Calculated properties

HgMg3S2Te2(11-20) (space group P3m1, No. 156) (6.5 Å film) was studied in PET-OMat-S+D3(BJ) (machine-learned potential), where its surface energy σ equals 0.4 J m-2.

A 2D form of brucite-type H2FeO2 (5 layers) was studied in rev-vdW-DF2 (remark: doubtful), where its magnetic moment equals 0.7 μB/atom.